Computed values

compound & symmetry & case & theory & result \\
\hline
Ge$_7$Sn & P3m1 & +2% isotropic strain within the (0001) plane & PBEsol & ΔE vs. the undeformed cell 7.897 meV per atom; mean in-plane stress (negative in compression) 2.655 GPa \\
PbS$_2$ & I4/mcm & (100) plane strained biaxially by +1%, remaining dimensions unchanged & SevenNet-l3i5 (machine-learned potential) & ΔE vs. the undeformed cell 1.451 meV per atom; mean in-plane stress (negative in compression) 0.928 GPa \\
GaAl$_2$As$_3$ & Imm2 & (001) plane strained biaxially by +3%, remaining dimensions unchanged & GFN1-xTB (tight binding) & ΔE vs. the undeformed cell 15.95 meV per atom; mean in-plane stress (negative in compression) 3.467 GPa \\
Cd$_2$I$_3$Cl & R$\bar{3}$m & (0001) plane strained biaxially by +1.6%, remaining dimensions unchanged & PBE+D3(BJ) & ΔE vs. the undeformed cell 2.470 meV per atom; mean in-plane stress (negative in compression) 0.877 GPa \\
cinnabar-type HgSe & P3$_1$21 & +1.5% isotropic strain within the (10$\bar{1}$0) plane & PBEsol & ΔE vs. the undeformed cell 1.743 meV per atom; mean in-plane stress (negative in compression) 0.730 GPa \\
A-site-ordered spinel CuGaCr$_4$S$_8$ & - & under uniaxial strain of -1% in the [111] direction & MACE-MPA-0 (machine-learned potential) & ΔE vs. the undeformed cell 0.618 meV per atom; uniaxial stress σ (positive in tension) -1.103 GPa \\
Co$_3$NiSi$_8$ & Pmmm & +4.5% axial strain along [100] at fixed cross-section & GFN1-xTB (tight binding) & ΔE vs. the undeformed cell 17.47 meV per atom; uniaxial stress σ (positive in tension) 8.195 GPa \\
tetragonal LaVO$_4$ & - & +3% isotropic strain within the (100) plane & PET-OMat-S (machine-learned potential) & ΔE vs. the undeformed cell 20.08 meV per atom; mean in-plane stress (negative in compression) 6.349 GPa \\
YTaO4 & C2/m & -2% uniaxial strain along [100] & PET-OMAD-S (machine-learned potential) & ΔE vs. the undeformed cell 3.363 meV per atom; uniaxial stress σ (positive in tension) -3.559 GPa \\
w-BN & - & +0.75% isotropic strain within the (0001) plane & PBEsol & ΔE vs. the undeformed cell 2.151 meV per atom; mean in-plane stress (negative in compression) 7.829 GPa \\
InGaN2 & P3m1 & +1.5% biaxial strain in the (10-10) plane, other dimensions held & PBEsol & ΔE vs. the undeformed cell 6.364 meV per atom; mean in-plane stress (negative in compression) 5.340 GPa \\
MgScSe2I & I-4m2 & +2.25% shear strain between [001] and [100] & PET-OMAD-S (machine-learned potential) & ΔE vs. the undeformed cell 0.568 meV per atom; shearing stress (τ) 0.246 GPa \\